| Compound | Symmetry | System | Method | Remark | Result |
|---|---|---|---|---|---|
| triclinic C₄H₂₀Cl₆Ir₂O₆ | P1̄ | -1.6% equibiaxial strain in (001) | r2SCAN+D3(BJ) | doubtful | mh* (harmonic average over directions) 7.880 mₑ |
| AgCu4NiBi2 | Pm | - | PET-OMat-S (machine-learned potential) | without LO-TO splitting | highest-frequency Γ mode without LO–TO splitting 207 cm^-1 |
| orthorhombic AuPd₄ | Immm | - | EAM (force field) | - | incompressibility 184 GPa |
| tetragonal AlCs₂H₅ | P4/mmm | - | SevenNet-l3i5 (machine-learned potential) | - | incompressibility 17 GPa |
| monoclinic CoNi₆Pt₂ | C2/m | - | r2SCAN | - | calculated bandgap 0.00 eV |
| tetragonal BiCl₅La₂Na₂ | I4/mmm | - | GW (G0W0@HSE06) | - | calculated minimum direct energy gap 0.770 eV |
| tetragonal Au₄Ca₅Mg | P4/mmm | - | OFR2 | - | density of states within about 0.2 eV of the Fermi energy 0.689 states/eV per atom |
| tetragonal LaMnSn₂Ti | I4̄m2 | - | PBEsol | doubtful | density of states within about 0.2 eV of the Fermi energy 0.805 states/eV per atom; degree of spin polarisation around EF -26.61 %; largest atomic spin magnetic moment 3.009 Bohr magnetons |
| orthorhombic Ca₂MgSe₃ | Immm | - | r2SCAN | - | volume per atom 24.3 Å³ per atom |
| tetragonal BrCl₆CsCuK | P4₂/mmc | - | HSE06 | - | energy relative to the I4̄m2 ordering -0.333 meV/atom |
| orthorhombic Ca₄GaO₈Ta | Cmmm | - | r2SCAN | - | density 4.989 g/cm3; mean nearest-neighbour (NN) spacing 2.035 Å; length of lattice vector a 5.473 Å; unit-cell edge length b 12.01 Å; lattice parameter c 5.462 Å; average Ca-site bond length (9 nearest neighbors) 2.633 Å |
| orthorhombic H₂OSe | Pca2₁ | - | HSE06+D3 | - | length of lattice vector a 4.323 Å; unit-cell edge length b 7.069 Å; lattice parameter c 7.026 Å; density 3.001 g/cm3; mean nearest-neighbour (NN) spacing 1.232 Å; distance from selenium to the closest atom in its first coordination shell 1.478 Å |
| Nb3W3Ga2 | R32 | +1.5% biaxial strain in the (11-20) plane | PBEsol | - | density of states within about 0.2 eV of the Fermi energy 1.017 states/eV per atom; energy difference ΔE with respect to the unstrained lattice 6.742 meV/atom; mean in-plane stress σ∥ (positive = tensile) 4.504 GPa |
| orthorhombic ordered Sn₀.₂₅Ge₀.₇₅Se₀.₇₅Te₀.₂₅ | Amm2 | +2% equibiaxial strain in (100) | SevenNet-l3i5 (machine-learned potential) | - | volume per atom 26.5 Å³ per atom |
| tetragonal MoRu₂Ti | P4/mmm | - | r2SCAN | - | volume per atom 14.6 Å³ per atom |
| hexagonal LaPdSb | P6₃/mmc | - | r2SCAN | - | volume per atom 25.6 Å³ per atom |